DFT results

rhombohedral In$_5$P$_2$Sb$_3$ (space group R3m), -2.25% equibiaxial strain in (11$\bar{2}$0) by PBEsol => strain perpendicular to the (11$\bar{2}$0) plane 1.855 %
rhombohedral CdPbSSe (space group R3m), +0.5% equibiaxial strain in (11$\bar{2}$0) by PBEsol => strain perpendicular to the (11$\bar{2}$0) plane -0.502 %
hexagonal NbCrAlC (space group P$\bar{6}$m2), +1.6% equibiaxial strain in (11$\bar{2}$0) by r²SCAN => strain perpendicular to the (11$\bar{2}$0) plane -0.910 %
trigonal InBNSb (space group P3m1), -0.75% equibiaxial strain in (11$\bar{2}$0) by PBEsol => strain perpendicular to the (11$\bar{2}$0) plane 0.425 %
18H-silicon carbide (space group P3m1), +2% equibiaxial strain in (11$\bar{2}$0) by PBEsol => strain perpendicular to the (11$\bar{2}$0) plane -0.597 %
rhombohedral Ge$_5$SiN$_8$ (space group R$\bar{3}$m), +2.25% equibiaxial strain in (11$\bar{2}$0) by PBE => strain perpendicular to the (11$\bar{2}$0) plane -0.789 %
trigonal Ag$_5$HgSbO$_6$ (space group P$\bar{3}$1c), -1.2% equibiaxial strain in (11$\bar{2}$0) by PBE => strain perpendicular to the (11$\bar{2}$0) plane 1.590 %
wurtzite indium(III) arsenide (space group P6$_3$mc), -1% equibiaxial strain in (11$\bar{2}$0) by PBEsol => strain perpendicular to the (11$\bar{2}$0) plane 0.838 %
trigonal MgCd$_2$ZnO$_4$ (space group P3m1), -0.5% equibiaxial strain in (11$\bar{2}$0) by PBE => strain perpendicular to the (11$\bar{2}$0) plane 0.601 %
hexagonal MnNiP (space group P$\bar{6}$2m), +1.6% equibiaxial strain in (11$\bar{2}$0) by PBEsol => strain perpendicular to the (11$\bar{2}$0) plane -1.390 %
trigonal InGaAlN$_3$ (space group P3m1), +1.5% equibiaxial strain in (11$\bar{2}$0) by PBE => strain perpendicular to the (11$\bar{2}$0) plane -0.747 %
trigonal Cu$_2$CdSnO$_4$ (space group P$\bar{3}$m1), +1.6% equibiaxial strain in (11$\bar{2}$0) by r²SCAN => strain perpendicular to the (11$\bar{2}$0) plane -1.812 %
trigonal Ga$_3$Al$_5$As$_8$ (space group P3m1), -2.4% equibiaxial strain in (11$\bar{2}$0) by r²SCAN => strain perpendicular to the (11$\bar{2}$0) plane 1.605 %
wurtzite gallium(III) nitride, +3.6% equibiaxial strain in (11$\bar{2}$0) by PBEsol => strain perpendicular to the (11$\bar{2}$0) plane -1.876 %
hexagonal MnBi (manganese bismuth) (space group P6$_3$/mmc), -2.25% equibiaxial strain in (11$\bar{2}$0) by LDA => strain perpendicular to the (11$\bar{2}$0) plane 1.873 %
wurtzite mercuric telluride, -0.75% equibiaxial strain in (11$\bar{2}$0) by LDA => strain perpendicular to the (11$\bar{2}$0) plane 0.830 %